Computed values

formula & symmetry & case & experiment & theory & computed band gap [eV] \\
\hline
Ba$_{2}$BN$_{2}$H & R-3m, #166 & - & - & hybrid DFT (HSE06) & 3.75 \\
sodium silver selenide NaAgSe & F-43m, #216 & - & - & PBEsol+SOC & 0.00 \\
indium aluminum phosphide InAl$_{2}$P$_{3}$ & P3m1, #156 & (0001) in-plane biaxial strain of +1% & - & rev-vdW-DF2 & 1.35 \\
magnesium oxide MgO & P6$_{3}$/m, #176 & - & MgO (Fm-3m): band gap 7.8 eV (direct) & SCAN & 3.74 \\
SrNbNO2 & I4cm & - & SrNbNO2 (perovskite): optical gap 1.8 eV (powder, approximate value) & EV93 & 1.61 \\
Y2GaAlN4 & I-4 & on the lattice of In2GaAlN4 & - & PBE0 & 4.47 \\
francium gold sulfide FrAu$_{3}$S$_{2}$ & P-3m1, #164 & - & - & SCAN+rVV10 & 2.23 \\
tungsten titanium carbide WTi$_{3}$C$_{4}$ & P-6m2, #187 & - & - & HSE12 & 0.00 \\
strontium gallium oxide SrGa$_{4}$O$_{7}$ & C2/c, #15 & - & - & DFT (r2SCAN) & 3.21 \\
magnesium copper arsenide Mg$_{2}$Cu$_{3}$As & R-3m, #166 & - & - & HISS & 0.00 \\
Cs$_{2}$Na$_{2}$SeTe & P4mm, #99 & - & - & RS-DDH & 3.53 \\
iron rhodium germanide FeRh$_{4}$Ge$_{3}$ & P4/mmm, #123 & at the lattice parameters of FeCo$_{4}$Ge$_{3}$ & - & hybrid DFT (HSE06) & 0.00 \\